DFT results

| formula | symmetry | case | method | result |
|---|---|---|---|---|
| ScAuIn | P63/mmc | (10-10) surface, 12.4 Å film | r²SCAN+D3(BJ)-ATM | density of states within about 0.2 eV of the Fermi level 0.586 states/eV per atom |
| ordered PbSe0.5Te0.5 | #141 | (100) facet, 6.3 Å thick film | DFT (PBEsol) | surface energy 0.16 J/m2 |